orthorhombic PdCo3 (Pmmn) was studied in HSEsol, where its magnetic moment per atom equals 1.56 μ_B/atom.
Within GAM, NbCo3Si2 (P4/mmm) (on the lattice of NbCo3Ge2) is found to have a magnetic moment per atom of 0.24 μ_B/atom.